First-principles data

r2SCAN molecular dynamics predicts that one impact of a neutral 50 eV Xe atom on monoclinic-phase HfO$_2$(-111) without adsorbates (incident along the normal, aimed at a point 0.1 Å from the highest Hf atom, on a line that passes 1.69 Å from O at the top and 0.10 Å from Hf 0.9 Å below the top, slab at 0 K, depths below the host's highest atom, negative above it) (remark: one trajectory, not a mean) has a kinetic energy of the target slab 1.3 fs into the simulation of 0.00 eV, a kinetic energy of the target slab 8.9 fs into the simulation of 0.00 eV, a kinetic energy of the target slab 16.5 fs into the simulation of 0.00 eV, a kinetic energy of the target slab 24.1 fs into the simulation of 0.04 eV, a kinetic energy of the target slab 31.9 fs into the simulation of 0.38 eV and a kinetic energy of the target slab 41.3 fs into the simulation of 9.90 eV.
r2SCAN molecular dynamics gives one impact of a neutral 25 eV Ar atom on Si(111)–OH (incident along the normal, aimed at a point 0.1 Å from the highest Si atom, on a line that passes 0.70 Å from H 2.1 Å above the top and 0.18 Å from O 1.7 Å above the top, slab at 0 K, depths below the host's highest atom, negative above it) (remark: one trajectory, not a mean) a kinetic energy of the target slab 1.2 fs into the simulation of 0.00 eV, a kinetic energy of the target slab 7.1 fs into the simulation of 0.00 eV, a kinetic energy of the target slab 13 fs into the simulation of 0.10 eV, a kinetic energy of the target slab 20.3 fs into the simulation of 3.64 eV, a kinetic energy of the target slab 21.4 fs into the simulation of 4.71 eV and a kinetic energy of the target slab 44.6 fs into the simulation of 17.80 eV.